DFT results

| Crystal | Case | Method | Remark | Log10 of the rate constant of the reaction from the adsorbed state in s⁻¹ (250 °C) |
|---|---|---|---|---|
| amorphous HfO2 surface with an OH density of 6.7 nm⁻² | reaction Hf(NMe2)4 → HfC8H24N4(H)* (in which the surface's O-H bond parts, with what it took from the surface in brackets; Hf(NMe2)4 = tetrakis(dimethylamido)hafnium) at a full inhibitor layer of FC6H4NH2 (bound by FC6H4NH2 + OH* → C6H5NF* + H2O; 3.3 per nm²), 10 Pa gas pressure, 1.19 nm² cell | transition-state theory on optB88-vdW//r²SCAN+rVV10 | not checked against measurements; one patch of a glass that a learned potential made; with estimated vibrations | 5.5 |